BaMn2P2 (I4/mmm) by r2SCAN -> isochoric specific heat at 298 K 0.372 J/(g K)
Ruddlesden-Popper SrLa2Al2O7 by r2SCAN -> isochoric specific heat at 298 K 0.437 J/(g K)
wurtzite LiCl by r2SCAN -> isochoric specific heat at 298 K 1.04 J/(g K)
Mn3B7O13F (R3c) by r2SCAN+U -> isochoric specific heat at 298 K 0.696 J/(g K)
Er2SiO4S (Cmce, no. 64) by r2SCAN -> isochoric specific heat at 298 K 0.325 J/(g K)
layered perovskite K2ZnF4 by r2SCAN -> isochoric specific heat at 298 K 0.723 J/(g K)
Sn2Se3S (Pm) by r2SCAN+rVV10 -> isochoric specific heat at 298 K 0.280 J/(g K)
Mg(HSeO3)2 (P2_1/c, no. 14) by r2SCAN -> isochoric specific heat at 298 K 0.627 J/(g K)
Ag2SeO4 (I-42m, no. 121) by r2SCAN -> isochoric specific heat at 298 K 0.388 J/(g K)
SrY2Se4 (Cmcm, no. 63) by r2SCAN+rVV10 -> isochoric specific heat at 298 K 0.289 J/(g K)
Ca5ZnO6 (C2/m) by r2SCAN -> isochoric specific heat at 298 K 0.696 J/(g K)
Tl2BeBr4 (P21/m) by r2SCAN+rVV10 -> isochoric specific heat at 298 K 0.222 J/(g K)